First-principles data

Crystal & Space group & System & Theory & net magnetization [Bohr magnetons per atom] \\
\hline
U2Co2In & P4/mbm & (100)-oriented surface, 7.3 Å film & PBEsol & 0.56 \\
Co3PdNi2 & P4/mmm & - & LDA & 1.12 \\
MnPtNi4 & P2/m & - & PBEsol & 1.00 \\
Sc2MnCo2Al & C2/m & - & PBEsol & 0.47 \\
Fe4Pd4Ni & I4/mmm & - & r2SCAN & 1.58 \\
Cs2CuMnI5Cl & Fmm2 & - & LDA+U & 0.40 \\
CoPt5 & - & (110) thin film, about 8 Å thick ({100} on the underlying cubic axes), with Ni for the outermost Co & HSE06 & 0.50 \\
MgY2Se3 & - & (001) thin film, about 9 Å thick (on the ordered crystal's own axes), with Dy for the outermost Y & r2SCAN & 1.53 \\